{"formula": "PdTeSe", "sg": "P3m1", "xc": "SCAN", "calculated Eg [eV]": 0.00}
{"formula": "HfTa2C3", "sg": "P-3m1", "xc": "LDA", "calculated Eg [eV]": 0.00}
{"formula": "TaNbRu3Co3", "sg": "P4mm", "xc": "LDA", "calculated Eg [eV]": 0.00}
{"formula": "ZrO₂", "sg": "P4₂/nmc", "case": "(100)-oriented surface, 5.4 Å slab", "xc": "LDA", "calculated Eg [eV]": 2.59, "experiment": "bulk ZrO2 (tetragonal, P42/nmc): band gap = 5.78 eV (direct)"}
{"formula": "HfSiO₄", "sg": "Cmmm", "case": "(010)-oriented surface, 13.0 Å slab", "xc": "r²SCANh", "calculated Eg [eV]": 3.00, "experiment": "bulk HfSiO4 (amorphous): band gap = 6.0 eV"}
{"formula": "zinc-blende GaN", "sg": "F-43m", "case": "(110)-oriented surface, 9.6 Å slab", "xc": "PBE0@PBE", "calculated Eg [eV]": 3.31, "experiment": "bulk GaN (cubic, F-43m): band gap = 3.3 eV"}
{"formula": "SnSiGe2O8", "sg": "C2", "xc": "r²SCAN+D3(BJ)", "calculated Eg [eV]": 3.66}
{"formula": "Ni₄CuAuIn₆", "sg": "Immm", "xc": "LDA", "calculated Eg [eV]": 0.00}
{"formula": "9R-ZnS", "sg": "R3m", "xc": "HSE06", "calculated Eg [eV]": 3.52, "experiment": "ZnS (β (cubic)): band gap = 3.6 eV (direct)"}
{"formula": "TiSe₂", "case": "2D sheet", "xc": "r²SCAN", "calculated Eg [eV]": 0.00}
{"formula": "In", "sg": "I4/mmm", "case": "(100) surface, 8.4 Å film", "xc": "LDA", "calculated Eg [eV]": 0.00, "experiment": "bulk In (I4/mmm): band gap = 0 eV (a metal, no gap)"}
{"formula": "BaAg₂SnS₄", "sg": "I222", "case": "(010)-oriented surface, 7.1 Å slab", "xc": "PBEsol", "calculated Eg [eV]": 1.62, "experiment": "bulk BaAg2SnS4 (orthorhombic, I222): band gap = 1.77 eV (single crystal)"}